{"compound": "HfZr3Sb2", "space_group": "P-4m2", "method": "DFT-PBEsol", "resistivity at 300 K [μΩ cm]": 30.2}
{"compound": "Sr2MgMoN4", "space_group": "I-4", "method": "at 0 K, r2SCAN", "largest clamped Pockels coefficient r [pm/V]": 7.94, "largest clamped n³r [pm/V]": 103.5, "clamped n³r over the permittivity along the field in the best direction [pm/V]": 4.77}
{"compound": "Li₂O₆SbV", "space_group": "No. 146", "method": "r2SCAN+rVV10", "density [g/cm³]": 4.90, "energy above competing phases [meV/atom]": 74, "cohesive energy [eV/atom]": 4.96}
{"compound": "AgCdLaP₂", "space_group": "No. 156", "system": "gap: HSE06, wavelength: 589, thickness: 500", "method": "r2SCAN+rVV10 with independent particles and HSE06's gap", "electronic permittivity by independent particles": 12.76}
{"compound": "NiSiSrZn", "space_group": "No. 63", "method": "r2SCAN, from the optical spectrum", "plasma energy of the free electrons [eV]": 4.94}
{"compound": "SiP2S6", "space_group": "R3", "method": "DFT-PBE", "formation energy [eV/atom]": -0.28}
{"compound": "Zr6TcPb2", "space_group": "P-62m", "method": "DFT-PBEsol", "logarithmic mean energy of the phonons that couple [meV]": 11.9, "London penetration depth without defects [nm]": 80, "coherence length without defects [nm]": 53, "spread of the superconducting gap over the Fermi surface [%]": 44, "product of λ and the phonons' mean square energy [meV²]": 156}
{"compound": "akimotoite (MgO₃Si)", "method": "a calculation of effective masses (r2SCAN on HSE06's structure, without spin-orbit coupling)", "mean hole mass [mₑ]": 4.12, "density-of-states mass of the electrons [mₑ]": 0.41, "electron mass in the lightest direction [mₑ]": 0.40, "electron mass in the heaviest direction [mₑ]": 0.43, "electrons' distance to the next band at their edge [eV]": 3.51, "density-of-states mass of the holes [mₑ]": 12.31}